Simulation summary

Calculations on IrNi3Mo2Hg2 in I4mm, #107 with optB88-vdW (remark: doubtful: it includes the strain energy of another functional's geometry) yield a formation energy of 0.10 eV per atom.
With DFT (LDA), we obtain for NiAlGe in F-43m (remark: doubtful: it includes the strain energy of another functional's geometry) a formation energy of -0.48 eV per atom.
With DFT-HSE06, we obtain for an atomically thin sheet of SnAsTe3 in R3m, #160 (1 layer) (remark: doubtful: it includes the strain energy of another functional's geometry) a formation energy of -0.05 eV per atom.
Calculations on Pd3S2 in R32, #155 with DFT-r2SCAN yield a formation energy of -0.30 eV per atom.
With SevenNet-l3i5 (machine-learned potential), we obtain for NaAcPb2S4 in I-4m2 a formation energy of -1.18 eV per atom.
With DFT-PBEsol, we obtain for GaRuMg in I4mm, #107 a formation energy of -0.22 eV per atom.
Calculations on Bi2Sb2Te3 in R-3m, #166 with DFT-PBEsol yield a formation energy of -0.09 eV per atom.
Calculations on InCu2Se2S in Cc, #9 with DFT-PBEsol yield a formation energy of -0.36 eV per atom.